1. amorphous In-Ga-Zn oxide (In:Ga:Zn = 1:3:6), O atom (bonded to 1 Ga and 2 Zn at 1.79 to 1.97 Å) (the higher in coupling of 2 such), defect-free, quenched sample 2: LAK on r²SCAN geometries (remark: such values missed their lab check; a learned potential made the glass) NQCC C_Q for ¹⁷O 4.38 MHz
2. F-terminated rutile GeO₂(110) with terminal and bridging fluorine densities of 5.6 and 5.6 nm⁻², respectively, etch step *GeF + *O + HF(g) + H2O(g) → *GeF-F + *O-H + H2O(g) (HF splitting its H-F bond over GeF and O, with H2O as the proton's relay), 1.07 nm² surface cell: r²SCAN+rVV10 (remark: not checked against measurements; a higher saddle may lie on the way; other bonds change too; sensitive to the slab's thickness) forward activation barrier starting from the adsorbed reactant 1.75 eV, energy of the TS referenced to the separated reactants 0.81 eV, E_a,reverse relative to an intermediate 0.04 eV, effective activation energy E_a,eff (largest uphill climb from any state to a later one, desorption included) 1.99 eV
3. interstitial H near the interface of amorphous HfO2 on amorphous SiO2, 3.8 Å into the amorphous HfO2 from interface 1, bonded to 1 O at charge +1, bonded to 3 Hf at charge -1, Fermi level at the VBM of amorphous HfO2, against H2 molecules: HISS (remark: one site in one model; not checked against measurements) defect formation energy E_f for q = +1 -4.20 eV, defect formation energy E_f for q = 0 2.47 eV, defect formation energy E_f for q = -1 4.95 eV
4. a-InGaZnO (In:Ga:Zn = 1:2:1), In atom (with a share of the trapped electrons; neighbours O at 2.22, 2.23 and 2.45 Å; nearest metal Ga at 2.95 Å; 2.9 Å from the defect) at interstitial H (charge -1; as a hydroxyl; nearest metals Ga at 2.3 Å, In at 2.5 Å, Ga at 2.6 Å, In at 2.8 Å and Ga at 2.9 Å): r²SCAN (remark: not checked against measurements; a learned potential made the glass; it may ionize in a larger cell; metals trap two of the electrons, and in HSE06 such forms are almost never as stable as charge +1; includes a lasting rearrangement of the glass; without the cell's charged background, about 0.2 eV higher per unit of positive charge; with the core hole its sign may differ) initial-state In 1s core-level binding energy shift relative to the In average in the defect-free film 0.04 eV, In 1s BE shift (initial state only, same atom, defective minus pristine) -0.64 eV
5. W(110) with adsorbed CH₂NC: rev-vdW-DF2 (remark: this method missed its lab check) E_form (ref. CH₄(g), NH₃(g), H₂(g)) 1.73 eV
6. cubic LiPt₇ (Fm-3m), grain-boundary-free, perfectly rough surfaces (p = 0), orientationally averaged: r²SCAN + a Boltzmann size-effect model (remark: not checked against measurements; its bulk resistivity comes from a calculation that missed its lab check) ρ_film (5 nm, 295 K) 16.8 micro-ohm cm, ρ_film (10 nm, 295 K) 13.9 micro-ohm cm, ρ_film (20 nm, 295 K) 12.4 micro-ohm cm, ρ_film (50 nm, 295 K) 11.6 micro-ohm cm
7. gas-phase dissociative electron attachment e⁻ + SiF3(Me-amd) → SiF2(Me-amd)⁻ (rearranged) + F, Me-amd: N,N'-dimethylacetamidinato: B2GP-PLYP-D3(BJ)//ωB97X-D3(BJ) (remark: not checked against measurements) thermochemical threshold at 0 K 5.27 eV
8. gas-phase reaction Zn(iPr)2 + HF → Zn(iPr)F + C3H8: transition-state theory on PBE0-D3(BJ) (remark: not checked against measurements; the barrier from the reactants' complex may be much higher) log10 of the pseudo-first-order rate coefficient (s⁻¹) at 200 °C under 100 Pa of the co-reactant 0.0, log10 of the pseudo-first-order rate coefficient (s⁻¹) at 300 °C under 100 Pa of the co-reactant 0.5, log10 of the pseudo-first-order rate coefficient (s⁻¹) at 400 °C under 100 Pa of the co-reactant 0.9
9. bond scission in a free InF(NH₂) molecule to form InF and NH₂: CCSD(T)//ωB97X-D3(BJ) (remark: not checked against measurements) 0 K bond dissociation energy 0.77 eV
10. OH-terminated amorphous SiO₂ (4.1 OH nm⁻²), etch step (*O)2Si(OH)2 + H2O(g) → (*O)Si(OH)3 + *OH (H2O breaking the Si-O back bond, with a neighbouring group of the surface as the proton's relay; once the site has reacted with 1 H2O), initial coordination shell of the reacting Si: 4 O at 1.62, 1.63, 1.63 and 1.64 Å, scissile bond 1.64 Å, supercell area 1.45 nm²: HSE06-D3(BJ)//r²SCAN+rVV10 (remark: not checked against measurements; one patch of a glass that a learned potential made; one site of one small amorphous model; the surface is metastable, as it has a lower form) adsorption energy ΔE_ads of the unreacted species (more negative = more strongly bound) -0.73 eV, product energy relative to the separated reactants -0.22 eV, product energy relative to the separated reactants at the best site found -0.58 eV
11. S-doped Rh Σ5 (210)[001] symmetric tilt grain boundary (fcc), lowest-energy interstitial site, one solute atom per 0.81 nm²: r²SCAN (remark: this method missed its lab check) energy of the segregated solute minus that of the solute on a substitutional site in bulk Rh -1.81 eV
12. formation of [Pd(C₆H₄N₃)(H₂O)₃]⁺ from [Pd(H₂O)₄]²⁺ and C₆H₄N₃⁻ with release of H₂O in aqueous solution, ligand, in any protonation state: benzotriazole: r²SCAN-D4/SMD//B3LYP-D4 with 12 explicit outer waters (remark: the same calculation in ωB97M-V/SMD missed its lab check; the method's mean absolute error on like measurements is 1.9 log units; a structure keeps a stray imaginary mode) log10 of the complex formation constant at 25 °C 12.9
13. a-SiN:H with 20 at.% H (Si₄₄N₆₂H₂₆ model), reaction Si-N + H2O → Si-OH + H-N of one molecule with one Si-N bond, scission of a representative 1.76 Å bond, with 4 N around the attacked silicon and 3 Si around the leaving nitrogen, whose other bonds lie 120° and 122° from it: rev-vdW-DF2 on r²SCAN+rVV10 geometries (remark: the same calculation in r2SCAN+rVV10 missed its lab check on reaction energies; the glass is a bond-switching model; other bonds change too; the attacked bond doesn't fully break) product-state energy with the free molecule plus empty glass as the zero of energy (negative = more stable) 1.44 eV
14. cubic niobium (Nb) (Im-3m), free-standing (110) slab, 1.17 nm thick,, 5 ML thick: r²SCAN separation of atomic planes 1 and 2 from the top after relaxation 2.241 angstrom, separation of atomic planes 2 and 3 from the top after relaxation 2.340 angstrom, separation of atomic planes 3 and 4 from the top after relaxation 2.340 angstrom
15. the aqueous oxidation of the Ge-Si bond of Ge(SiH3)(OH)2-SiH3 (a cluster model of SiGe) by HO2⁻, 3 further explicit waters, etchant at 1 mol/L, multistep oxidation: ωB97M-V/SMD//B3LYP-D4 (remark: this method missed its lab check) electronic energy of the fourth transition state relative to the separated reactants (Ge-O forms and O-O breaks) -41.0 kJ/mol, E_el(product complex) − E_el(separated reactants) -529.8 kJ/mol
16. gaseous MoO2(Me-amd)2, name: bis(N,N'-dimethylacetamidinato)dioxomolybdenum: ωB97X-D3(BJ) net atomic charge of molybdenum in the Hirshfeld scheme 0.89 e, partial charge per O atom (Hirshfeld) -0.38 e, Hirshfeld charge on each N,N'-dimethylacetamidinato ligand -0.07 e